DFT results

crystal, system, theory, remark, result
"gallium zinc oxide (amorphous, 1 Ga per 2 Zn)", "O atom (bonded to 2 Ga and 2 Zn; to 2 Ga and 1 Zn without the defect; 3.14 Å from the defect) at an O vacancy (charge 0; the missing O was bonded to 1 Ga and 3 Zn; nearest metals Zn at 1.5 Å, Ga at 1.7 Å, Zn at 2.2 Å, Zn at 2.2 Å and Zn at 3.3 Å)", r²SCAN, such values missed their lab check; a learned potential made the glass, ¹⁷O QCC (C_Q) 4.59 MHz; EFG asymmetry parameter η 0.28
amorphous In-Ga-Zn oxide (In:Ga:Zn = 1:1:2), "O atom (bonded to 1 In, 1 Ga and 2 Zn; 2.93 Å from the defect) at interstitial H (charge +1; as a hydroxyl; nearest metals Zn at 2.4 Å, In at 2.6 Å, In at 2.7 Å, Zn at 2.9 Å and Zn at 3.0 Å)", HSE06 on r2SCAN geometries, such values missed their lab check; a learned potential made the glass, ¹⁷O QCC (C_Q) 4.73 MHz
"gallium zinc oxide (amorphous, 1 Ga per 5 Zn)", "O atom (bonded to 1 Ga and 2 Zn; 2.98 Å from the defect) at an O vacancy (charge 0; the missing O was bonded to 1 Ga and 2 Zn; nearest metals Zn at 1.6 Å, Zn at 1.6 Å, Ga at 1.6 Å, Zn at 3.2 Å and Zn at 3.4 Å)", HSE06 on r2SCAN geometries, such values missed their lab check; a learned potential made the glass, ¹⁷O QCC (C_Q) 5.07 MHz
amorphous In-Ga-Zn-O (In:Ga:Zn = 3:2:1), "O atom (bonded to 1 In, 1 Ga and 1 Zn; 3.43 Å from the defect) at interstitial H (charge -1; as H on metal; nearest metals Ga at 1.5 Å, In at 2.3 Å, Ga at 3.4 Å, Ga at 3.7 Å and Zn at 3.8 Å)", LAK on r2SCAN geometries, such values missed their lab check; a learned potential made the glass; usually not the lowest form at this charge; includes a lasting rearrangement of the glass, ¹⁷O QCC (C_Q) 4.70 MHz
amorphous In-Ga-Zn oxide (In:Ga:Zn = 1:4:1), "O atom (bonded to 2 Ga and 1 Zn; to 1 In, 2 Ga and 1 Zn without the defect; 2.59 Å from the defect) at interstitial H (charge -1; as a hydroxyl; nearest metals Zn at 2.4 Å, Ga at 2.5 Å, In at 2.6 Å, Zn at 2.7 Å and Zn at 2.7 Å)", LAK on r2SCAN geometries, "such values missed their lab check; a learned potential made the glass; it may ionize in a larger cell; metals trap two of the electrons, and in HSE06 such forms are almost never as stable as charge +1", ¹⁷O QCC (C_Q) 1.57 MHz
amorphous In-Zn oxide (In:Zn = 1:5), "O atom (bonded to 1 In and 3 Zn; 2.93 Å from the defect) at interstitial H (charge -1; as H on metal; nearest metals Zn at 1.6 Å, In at 1.9 Å, Zn at 2.2 Å, Zn at 3.1 Å and In at 3.2 Å)", HSE06 on r2SCAN geometries, such values missed their lab check; a learned potential made the glass; usually not the lowest form at this charge; includes a lasting rearrangement of the glass, ¹⁷O QCC (C_Q) 3.24 MHz
amorphous In-Ga-Zn-O (In:Ga:Zn = 2:1:2), "O atom (bonded to 1 In, 1 Ga and 1 Zn; 3.66 Å from the defect) at interstitial H (charge +1; as a hydroxyl; nearest metals Zn at 2.4 Å, Zn at 2.4 Å, In at 2.5 Å, In at 2.6 Å and Ga at 2.7 Å)", HSE06 on r2SCAN geometries, such values missed their lab check; a learned potential made the glass, ¹⁷O QCC (C_Q) 4.87 MHz
amorphous In-Ga-Zn oxide (In:Ga:Zn = 10:1:1), "O atom (bonded to 3 In and 1 Ga; 3.67 Å from the defect) at two interstitial H from a split H2 (charge 0; as one H on metal and a hydroxyl; the metals nearest to either H are In at 1.9 Å, In at 2.0 Å, In at 2.5 Å, In at 2.6 Å and In at 2.7 Å)", LAK on r2SCAN geometries, such values missed their lab check; a learned potential made the glass, ¹⁷O QCC (C_Q) -1.90 MHz
"indium zinc oxide (amorphous, 2 In per 1 Zn)", "O atom (bonded to 4 In; 2.67 Å from the defect) at an O vacancy with one H 2.5 Å away (charge -1; as H on metal; the missing O was bonded to 4 In; the metals nearest to the vacant site are In at 1.6 Å, In at 1.9 Å, In at 2.4 Å, In at 2.6 Å and Zn at 3.6 Å)", r²SCAN, "such values missed their lab check; a learned potential made the glass; it may ionize in a larger cell; metals trap two of the electrons, and in HSE06 such forms are almost never as stable as charge +1", ¹⁷O QCC (C_Q) -2.21 MHz; EFG asymmetry parameter η 0.76
"gallium zinc oxide (amorphous, 2 Ga per 1 Zn)", "O atom (bonded to 2 Ga and 1 Zn at 1.83 to 2.01 Å), pristine, quenched model 5", HSE06 on r2SCAN geometries, such values missed their lab check; a learned potential made the glass, ¹⁷O QCC (C_Q) 5.35 MHz
amorphous In-Ga-Zn oxide (In:Ga:Zn = 2:1:3), "O atom (bonded to 2 In and 2 Zn; 3.43 Å from the defect) at an O vacancy holding one H (charge +1; as H on metal; the missing O was bonded to 3 In; nearest metals In at 2.1 Å, In at 2.2 Å, In at 2.6 Å, Ga at 2.7 Å and Ga at 3.2 Å)", LAK on r2SCAN geometries, such values missed their lab check; a learned potential made the glass, ¹⁷O QCC (C_Q) 1.69 MHz
amorphous Ga-Zn oxide (Ga:Zn = 1:1), "O atom (bonded to 2 Ga and 1 Zn; to 2 Ga and 2 Zn without the defect; 2.78 Å from the defect) at an O vacancy (charge 0; the missing O was bonded to 1 Ga and 2 Zn; nearest metals Zn at 1.4 Å, Ga at 1.7 Å, Zn at 1.9 Å, Ga at 3.1 Å and Ga at 3.4 Å)", r²SCAN, such values missed their lab check; a learned potential made the glass, ¹⁷O QCC (C_Q) 4.01 MHz; EFG asymmetry parameter η 0.37
"indium gallium oxide (amorphous, 1 In per 5 Ga)", "O atom (bonded to 3 Ga; 2.98 Å from the defect) at an O vacancy holding one H (charge -1; as H on metal; the missing O was bonded to 3 Ga; nearest metals Ga at 1.9 Å, Ga at 2.1 Å, Ga at 2.2 Å, Ga at 3.2 Å and Ga at 3.3 Å)", r²SCAN, "such values missed their lab check; a learned potential made the glass; metals trap two of the electrons, and in HSE06 such forms are almost never as stable as charge +1", ¹⁷O QCC (C_Q) 4.30 MHz; EFG asymmetry parameter η 0.56
"indium gallium oxide (amorphous, 1 In per 2 Ga)", "O atom (bonded to 3 Ga; to 1 In and 3 Ga without the defect; 3.83 Å from the defect) at interstitial H (charge -1; as a hydroxyl; nearest metals Ga at 2.5 Å, In at 2.7 Å, Ga at 3.1 Å, In at 3.2 Å and Ga at 3.2 Å)", HSE06 on r2SCAN geometries, "such values missed their lab check; a learned potential made the glass; the structure isn't a minimum in HSE06; metals trap two of the electrons, and in HSE06 such forms are almost never as stable as charge +1; includes a lasting rearrangement of the glass", ¹⁷O QCC (C_Q) 3.89 MHz
amorphous Ga2O3, "O atom (bonded to 3 Ga; 2.59 Å from the defect) at an O vacancy with one H 2.6 Å away (charge -1; as H on metal; the missing O was bonded to 4 Ga; the metals nearest to the vacant site are Ga at 1.5 Å, Ga at 1.8 Å, Ga at 2.3 Å, Ga at 2.3 Å and Ga at 3.3 Å)", r²SCAN, such values missed their lab check; a learned potential made the glass; metals trap two of the electrons, ¹⁷O QCC (C_Q) 4.51 MHz; EFG asymmetry parameter η 0.56
"InGaZnO4 (amorphous, low density, 5.24 g/cm³)", "O atom (bonded to 2 In and 1 Ga; to 2 In, 1 Ga and 1 Zn without the defect; 3.30 Å from the defect) at an O vacancy with one H 3.9 Å away (charge -1; as H on metal; the missing O was bonded to 2 In and 1 Ga; the metals nearest to the vacant site are In at 1.6 Å, In at 2.0 Å, In at 2.9 Å, In at 3.5 Å and Ga at 3.5 Å)", HSE06 on r2SCAN geometries, "such values missed their lab check; a learned potential made the glass; metals trap two of the electrons, and in HSE06 such forms are almost never as stable as charge +1", ¹⁷O QCC (C_Q) 3.02 MHz